DFT results

TlZrTe2 (P-3m1), (10-12) surface by r²SCAN+rVV10 => workfunction 3.90 eV